When Zn migration by the vacancy mechanism in Mo2C in Pbcn (on Mo's site, paired with a vacancy of Mo, axes a < c < b) is calculated with r2SCAN (remark: not checked against measurements; activation energies built on it missed their lab check), the migration barrier (along [001]) is 2.70 eV, the upper bound on the migration barrier (in all three dimensions) is 2.76 eV and the top of the highest hop in which the guest moves (above the lowest guest-vacancy pair) is 2.63 eV. When vacancy-assisted vanadium migration in MoP in P-6m2 (on Mo's site, paired with a vacancy of Mo) is calculated with PBEsol on r²SCAN geometries (remark: not checked against measurements; activation energies built on it missed their lab check), the migration barrier (within the (001) plane) is 4.12 eV, the upper bound on the migration barrier (in all three dimensions) is 5.66 eV and the top of the highest hop in which the guest moves (above the lowest guest-vacancy pair) is 3.36 eV. We ran optB86b-vdW on r²SCAN geometries on vacancy-assisted iron migration in Ru₂Al₃ in I4/mmm (on Ru's site, paired with a vacancy of Ru) (remark: not checked against measurements; an upper bound; activation energies built on it missed their lab check) and found that its migration barrier (within the (001) plane) is 3.02 eV, its upper bound on the migration barrier (in all three dimensions) is 5.70 eV and its top of the highest hop in which the guest moves (above the lowest guest-vacancy pair) is 2.44 eV. We ran PBEsol on r²SCAN geometries on germanium interstitial migration in Ti₂AlC in P6₃/mmc (remark: not checked against measurements) and found that its migration barrier (within the (001) plane) is 0.12 eV, its upper bound on the migration barrier (in all three dimensions) is 7.44 eV and its solution energy at the highest saddle (against bulk Ge) is 0.26 eV. When vacancy-assisted molybdenum migration in NbAl₃ in I4/mmm (starting from Mo on Al's site and a vacancy of Al, whose lowest pair has Mo moved to Nb's site) is calculated with RPBE on r²SCAN geometries (remark: not checked against measurements; an upper bound; activation energies built on it missed their lab check), the migration barrier (within the (001) plane) is 1.56 eV, the upper bound on the migration barrier (in all three dimensions) is 1.81 eV and the top of the highest hop in which the guest moves (above the lowest guest-vacancy pair) is 1.30 eV. When platinum interstitial migration in V₂N in P-31m is calculated with optB86b-vdW on r²SCAN geometries (remark: not checked against measurements), the migration barrier (within the (001) plane) is 2.47 eV, the migration barrier (in all three dimensions) is 3.14 eV and the solution energy at the highest saddle (against bulk Pt) is 7.07 eV. When vacancy-assisted copper migration in IrAl in Pm-3m (on Ir's site, paired with a vacancy of Ir) is calculated with optB86b-vdW on r²SCAN geometries (remark: not checked against measurements; an upper bound; activation energies built on it missed their lab check), the migration barrier (in all three dimensions) is 4.21 eV and the top of the highest hop in which the guest moves (above the lowest guest-vacancy pair) is 1.64 eV. When Na migration by the interstitial mechanism in NbN in P-6m2 is calculated with optB86b-vdW on r²SCAN geometries (remark: not checked against measurements), the migration barrier (along [001]) is 2.17 eV, the migration barrier (in all three dimensions) is 2.90 eV and the solution energy at the highest saddle (against bulk Na) is 11.97 eV.